Calculated properties

At the G0W0@ωB97X-D3(BJ)//ωB97X-D3(BJ) level, gaseous Mg(iPr-amd)2 (name: bis(N,N'-diisopropylacetamidinato)magnesium) (remark: not checked against measurements) shows a binding energy of occupied level 26 (counted from the highest, with levels of like energy grouped) of 28.5 eV.